First-principles data

Calculations on a Si atom (bonded to 2 O at 1.63 Å, 1 S at 2.12 Å and 1 Si at 2.31 Å; bonded to the added S; 0.1 Å into the Si from the interface) at a regular Si-Si bond with added S (charge 0; 1.5 Å into the Si from the interface) in a stack of model 3 of the SiO<sub>2</sub>/Si(001) interface with HSE06 (remark: one small model of the interface) yield a ground-state intrinsic atomic orbital charge q<sub>IAO</sub> of Si of 1.20 e.